DFT results

When a freestanding sheet of ordered Sn0.5Ge0.5Se (uniaxial strain of +3.2% in the sheet plane, transverse to the shortest primitive vector) is calculated with GGA-PBEsol (remark: doubtful: the k-points may have missed a band edge, or a crossing of bands), the ionization energy is 4.23 eV. We ran DFT-LDA on a freestanding sheet of GeSe (in-plane εxx = εyy = +1.5%) and found that its ionization energy is 4.67 eV. When a freestanding sheet of ordered WS0.5Se1.5 (uniaxial strain of +1.6% in the sheet plane, transverse to the shortest primitive vector) is calculated with HSE06@PBE (remark: doubtful), the ionization energy is 5.57 eV. When a freestanding sheet of ZnTeO4 (fixed ZnWO4 cell) is calculated with HSE06@PBE, the ionization energy is 9.39 eV.